Simulation summary

Hf2ZrMoSe8 (C2/m) was studied in r2SCAN+rVV10 (remark: not the ground state), where its DOS spin polarization near EF equals 75.28 %.

CaCuF6 (R-3) was studied in hybrid DFT (HSE06) (remark: doubtful: the run may have ended in a false, metastable or unconverged electronic or spin state), where its DOS spin polarization near EF equals 100 % and its highest spin magnetic moment among all atomic sites equals 0.865 μ_B.

Within DFT (PBEsol), IrWO5 (I4mm) is found to have a DOS spin polarization near EF of -42.07 %.

Ti3Cu (Fm-3m) (on the lattice of Ti3Ir) was studied in HSE12s, where its DOS spin polarization near EF equals -3.93 % and its highest spin magnetic moment among all atomic sites equals 1.728 μ_B.

Within hybrid DFT (HSE06), LaTi2SnC (P4/mmm) is found to have a DOS spin polarization near EF of 63.37 %, an elastic constant C11 of 132.6 GPa, an elastic constant C12 of 153.2 GPa, an elastic constant C13 of 25.18 GPa, an elastic constant C33 of 198.6 GPa and an elastic constant C44 of 27.04 GPa.

Within SOGGA, Eu4AgAs (Cmmm) is found to have a DOS spin polarization near EF of 64.32 % and a highest spin magnetic moment among all atomic sites of 6.688 μ_B.

Within BEEF-vdW, TiCoGe (P-62m) (+2.4% biaxial strain parallel to (0001)) is found to have a DOS spin polarization near EF of 7.54 %, a highest spin magnetic moment among all atomic sites of 0.529 μ_B, an E_strain of 7.595 meV atom⁻¹ and an average in-plane stress (tensile positive) of 3.619 GPa.

Within DFT (r2SCAN), NbWMoO9 (P3m1) is found to have a DOS spin polarization near EF of -46.33 % and a highest spin magnetic moment among all atomic sites of 0.175 μ_B.

Within WC, Sc3CoIn2 (P4/mmm) (+2.4% biaxial strain parallel to (110)) (remark: doubtful) is found to have a DOS spin polarization near EF of -6.64 %.

Mo2NiGa (F-43m) (keeping the Fe2NiGa lattice) was studied in HSEsol, where its DOS spin polarization near EF equals 91.30 % and its highest spin magnetic moment among all atomic sites equals 0.771 μ_B.

Within LAK, WCu5 (R32) is found to have a DOS spin polarization near EF of 27.50 % and a highest spin magnetic moment among all atomic sites of 1.215 μ_B.

BaMnFeP2 (I-4m2) was studied in hybrid DFT (HSE06) (remark: doubtful), where its DOS spin polarization near EF equals 53.10 %.

Within OFR2, MnAg2 (P4/nmm) (remark: not the ground state; doubtful) is found to have a DOS spin polarization near EF of -8.73 %.

Within DFT (r2SCAN), VCrIr3Mn3 (P-6m2) (under uniaxial strain of +2% in the [11-20] direction, other dimensions fixed) (remark: doubtful) is found to have a DOS spin polarization near EF of -17.97 % and a highest spin magnetic moment among all atomic sites of 3.319 μ_B.

Ta3Cr (P4/mmm) (keeping the Ta3W lattice) was studied in BLYP, where its DOS spin polarization near EF equals -23.79 % and its highest spin magnetic moment among all atomic sites equals 1.241 μ_B.

SrFeF6 (R-3) was studied in SOGGA11, where its DOS spin polarization near EF equals -100 % and its highest spin magnetic moment among all atomic sites equals 1.708 μ_B.

LiBa2TiO6 (Fm-3m) (keeping the LiBa2RuO6 lattice) was studied in DFT (r2SCAN), where its DOS spin polarization near EF equals -100 %.

EuCu2Sn2 (C2/m) (on the lattice of CaCu2Sn2) was studied in hybrid DFT (HSE06), where its DOS spin polarization near EF equals -0.59 % and its highest spin magnetic moment among all atomic sites equals 6.960 μ_B.

Within DFT (PBEsol), Cr6PdPtN2 (Fm-3m) (+4.5% shear strain between [001] and [110]) (remark: doubtful) is found to have a DOS spin polarization near EF of 5.28 % and a shear stress of 6.100 GPa.

Within DFT (r2SCAN), FeNbF6 (Fm-3m) (-0.5% biaxial strain in the (001) plane) is found to have a DOS spin polarization near EF of -100 %.

NbMoSeTe3 (P3m1) (-1.5% biaxial strain parallel to (0001)) was studied in r2SCAN+rVV10, where its DOS spin polarization near EF equals -29.83 %, its highest spin magnetic moment among all atomic sites equals 0.542 μ_B, its E_strain equals 5.652 meV atom⁻¹ and its average in-plane stress (tensile positive) equals -2.450 GPa.

WCr5 (Cmmm) was studied in DFT (r2SCAN) (remark: doubtful), where its DOS spin polarization near EF equals -13.96 % and its highest spin magnetic moment among all atomic sites equals 2.566 μ_B.

MnCoZn4 (P4/mmm) (under uniaxial strain of -3% in the [100] direction, other dimensions fixed) was studied in vdW-DF2 (remark: doubtful), where its DOS spin polarization near EF equals -17.44 %.

Within hybrid DFT (HSE06), Dy2ScInO (P4/mmm) is found to have a DOS spin polarization near EF of -13.24 % and a highest spin magnetic moment among all atomic sites of 5.072 μ_B.